{"formula": "alpha-CuGaO₂", "case": "point defect Pd_Cu, x_Pd = 14.3%", "xc": "DFT (PBEsol)", "remark": "doubtful: the moment doesn't fit the electron count, so bands are partly filled on this k-mesh", "net spin magnetization integrated over the cell [Bohr magnetons]": 0.778, "largest single-site spin moment (m_max) [Bohr magnetons]": 0.224}
{"formula": "tetragonal SrHfO₃", "sg": "I4/mcm", "case": "point defect Co_Hf, substitution level 1/6", "xc": "DFT (PBEsol)", "net spin magnetization integrated over the cell [Bohr magnetons]": 1, "largest single-site spin moment (m_max) [Bohr magnetons]": 0.730}
{"formula": "Y₂NCl₃", "sg": "Pbcn", "case": "point defect O_Cl (3-fold site), substitution level 1/12", "xc": "DFT (PBEsol)", "net spin magnetization integrated over the cell [Bohr magnetons]": 1, "largest single-site spin moment (m_max) [Bohr magnetons]": 0.389}
{"formula": "Ga₅Al₃Se₇S", "sg": "P3m1", "case": "point defect P_Se (site 3 of 7), x_P = 3.57%", "xc": "rVV10", "net spin magnetization integrated over the cell [Bohr magnetons]": 1, "largest single-site spin moment (m_max) [Bohr magnetons]": 0.219}